DFT results

Crystal & Case & Functional & Remark & ¹⁷O QCC (C_Q) [MHz] \\
\hline
amorphous InGaZnO4 & O atom (bonded to 2 Ga and 1 Zn at 1.82 to 2.10 Å), defect-free, quenched sample 2 & LAK on r²SCAN geometries & such values missed their lab check; a learned potential made the glass & 4.35 \\